First-principles data

CsTiBr₃ (cesium titanium bromide) in P6₃/mmc
functional: DFT-LDA
remark: doubtful
spin polarization ratio near the Fermi energy: 78.45 %
largest local magnetic moment (spin contribution): 1.291 μB